First-principles data

| Formula | Space group | System | Functional | Remark | Result | experiment |
|---|---|---|---|---|---|---|
| otherwise H-saturated Si(001)(2×1) containing SB steps without rebonding | - | reaction Cl* + H* → HCl(g) (recombinative desorption) at two neighbouring atoms of a step's edge (Si-Cl and Ge-H), slab model with a 4.73 nm² lateral cell | rev-vdW-DF2//r2SCAN+rVV10 | not checked against measurements; a state with two lone dangling bonds may have a lower, spin-polarized form; its electronic state is in doubt | energy of reaction to the separated products 2.76 eV | - |
| gas-phase dissociative electron attachment e⁻ + AlMe3(CO) → AlMe2(CO) + CH3⁻ | - | - | B2GP-PLYP-D3(BJ)//ωB97X-D3(BJ) | not checked against measurements | reaction threshold energy from thermochemistry at 0 K 3.04 eV | - |
| monoclinic As₂Se₃ | - | point defect Siᵢ | G0W0@r2SCAN + r2SCAN+rVV10 relaxation energies | a lower state may be missing; not converged with the cell's size; not checked against measurements | E(2+/0) - E_VBM 0.86 eV | - |
| bare Mo(110) versus amorphous SiO2 with 4.1 OH per nm² | - | initial uptake of bis(ethylbenzene)molybdenum after the inhibitor acetic acid (100 Pa; a full layer wherever it stays), precursor at 10 Pa | transition-state theory on optB88-vdW//r2SCAN+rVV10 (no better than guessing on published processes) | r2SCAN+rVV10 missed its lab check on sticking probabilities; first steps on ideal surfaces, not a film's selectivity; one patch of a glass that a learned potential made; the limits are for a further step that takes 1 s or no time; the slab has a lower form; this approach missed its lab check on selectivity; uptake on SiO2 is rough | lower limit of log10 of the uptake-rate ratio Mo(110)/SiO₂ at 150 °C -0.3; upper bound of log_10(r_Mo(110)/r_SiO₂), r = uptake rate, at 150 °C 19.1 | - |
| the reaction CHCHCHC* → CCHCHC* + H* on Al/Ir-terminated IrAl(110) | - | - | RPBE//rev-vdW-DF2 | not checked against measurements | surface reaction energy ΔE, each adsorbate in its own cell -0.19 eV | - |
| GeSi₃ | P4̄m2 | point defect Alᵢ, ordered phase of the alloy, optimal growth conditions for incorporation, Al chemical potential 0 eV relative to its elemental reference | r2SCAN with HSE06 band edges + a hydrogenic model with r2SCAN's band mass | a lower state may be missing; not checked against measurements | defect formation energy at the valence band maximum (q = 0) 3.14 eV | - |
| bare Ru(0001) surface | - | ordered monolayer of the carboxylic acid C13H23F3O2 (R-COOH → RCOO* + ½ H2, R = 12,12,12-trifluorododecyl), areal density 3.97 nm⁻², 1-molecule supercell | BEEF-vdW on rev-vdW-DF2 geometries | this kind of calculation missed its lab check; such changes were mostly too negative | ΔWF upon coating -0.43 eV | - |
| amorphous WO₃ with an OH density of 4.1 nm⁻², as a model of native W oxide | - | reaction O-H* + Ru(dmpd)2 → O-Ru(dmpd)* + Hdmpd (Ru(dmpd)2 = bis(2,4-dimethylpentadienyl)ruthenium), 1.46 nm² of surface per supercell | HSE06-D3(BJ)//r2SCAN+rVV10 | not checked against measurements; one patch of a glass that a learned potential made | reaction energy from the separated reactants to the adsorbed products -1.41 eV; reaction energy including product desorption, relative to the separated reactants -0.38 eV; energy cost of desorbing the volatile by-product 1.03 eV | - |
| breithauptite (NiSb) | P6₃/mmc | (0001)-oriented single crystal, current in the (0001) plane at 90° to [112̄0], completely diffuse boundary scattering at the surfaces | r2SCAN + a Boltzmann size-effect model | not checked against measurements; its bulk resistivity comes from a calculation that missed its lab check | electrical resistivity as a 5 nm thin film at 295 K 22.2 uOhm cm; electrical resistivity as a 10 nm thin film at 295 K 15.0 uOhm cm; electrical resistivity as a 20 nm thin film at 295 K 11.2 uOhm cm | - |
| gas-phase conversion of GeCl₄ to GeCl₃SiHCl₂ via silylation by SiH₂Cl₂ with release of HCl | - | - | transition-state theory with Eckart tunneling on CCSD(T)//ωB97X-D3(BJ) | not checked against measurements; its basis overbinds saddles with such heavy atoms, so the barrier is probably too low | common logarithm of the high-pressure limiting rate coefficient in cm³ molecule⁻¹ s⁻¹ at 100 °C -50.4; common logarithm of the high-pressure limiting rate coefficient in cm³ molecule⁻¹ s⁻¹ at 200 °C -42.8; common logarithm of the high-pressure limiting rate coefficient in cm³ molecule⁻¹ s⁻¹ at 300 °C -37.7; common logarithm of the high-pressure limiting rate coefficient in cm³ molecule⁻¹ s⁻¹ at 400 °C -34.2 | - |
| amorphous InGaZnO4 (cooled at 3 K/ps) | - | O atom (neighbours Ga at 1.83 Å (which has 5 O), Zn at 2.03 Å (4 O), In at 2.14 Å (6 O), In at 2.25 Å (5 O); 3.19 Å from the defect) at an O vacancy (charge 0; the missing O was bonded to 2 In and 1 Ga; nearest metals Ga at 1.6 Å, In at 1.8 Å, In at 2.4 Å, Ga at 3.3 Å and Zn at 3.4 Å), 1 eV broadening, energy scale calibrated to ZnO's measured peak | LAK with a full core hole on r2SCAN geometries | such values missed their lab check; a learned potential made the glass | rising-edge energy at 0.25 Mb in the O K-edge absorption spectrum 532.26 eV; absorption-weighted mean photon energy ⟨E⟩ at the O K edge from 528 to 548 eV 538.77 eV; oxygen K-edge absorption peak energy (1st of 2 peaks) 534.9 eV; hν at the 2nd of 2 O K-edge absorption maxima 540.4 eV | - |
| Ge | - | point defect Mn_Ge | HSE06 | an unsure finite-size correction; spin-orbit coupling matters here, and is left out; less sure for a partly filled d or f shell; a charge may not be stable; this method missed its lab check | E(−/2−) - E_VBM 0.71 eV; E_CBM - E(−/2−) 0.05 eV | Ge (Fd-3m): defect level above the valence band = 0.37 eV (for Mn, acceptor, second ionization level (E2)), defect level below the conduction band = 0.37 eV (for Mn, double acceptor, second level (-/2-)) |
| H-transfer step from adsorbed MoH₂ to the Mo(110) surface, MoH₂* → MoH* + H* | - | - | harmonic transition-state theory on r2SCAN+rVV10//rev-vdW-DF2 | the same calculation in rev-vdW-DF2 missed its lab check on barriers | log10 of the forward rate constant in s⁻¹ at 200 °C 11.6; log10 of the forward rate constant in s⁻¹ at 300 °C 11.9; log10 of the forward rate constant in s⁻¹ at 400 °C 12.1; log10 of the reverse reaction rate per site in s⁻¹ at unit coverages and 300 °C 11.2 | - |
| clean Cu(111) surface | - | reaction Ta(NMe2)5 → Ta(NMe2)4* + NMe2* (Ta(NMe2)5 = pentakis(dimethylamido)tantalum) at a full inhibitor layer of acetylacetone (enol) (bound by Hacac → C5H7O2* + ½ H2; 2.7 per nm²), 1.48 nm² slab cell, gas phase at 10 Pa | transition-state theory on optB88-vdW//r2SCAN+rVV10 | not checked against measurements; an unconfirmed saddle; the inhibitors move aside, over an unknown barrier; with estimated vibrations | log10 of the first-order rate constant for reaction of the adsorbed species, in s⁻¹, at 250 °C -5.6 | - |
| the aqueous cleavage of the Si-O bond of SiH3-OH by HF2⁻ | - | 3 further explicit waters, etchant at 1 mol/L, associative path | B3LYP-D4/C-PCM | this method missed its lab check | ΔG at 25 °C from the lower to the upper of the two points defining the ωB97M-V barrier 60.5 kJ/mol | - |
| isolated neutral Co–I diatomic system | - | best candidate found for the electronic ground state | scalar-relativistic r2SCAN | - | HOMO level at 2.2 Å separation -4.71 eV | - |